DFT results

## monoclinic HfO2 (space group P21/c), Pd_Hf center, charge -3, spin 1/2, about C1 symmetry, nucleus: O with 2 Hf at 1.94 to 2.05 Å and 1 Pd at 2.09 Å, 2.09 Å from the atom with the most spin
HSE06 hybrid DFT results
net p-electron spin within the atom's projector augmented-wave sphere: 0.029 electrons

## rutile GeO2, Ga_Ge-Ga_Ge pair, charge 0, spin 1, about Cs symmetry, nucleus: O with 3 Ge at 1.89 to 1.90 Å, 2.61 Å from the atom with the most spin, mean of 2 alike
HSE06 hybrid DFT results
net p-electron spin within the atom's projector augmented-wave sphere: 0.026 electrons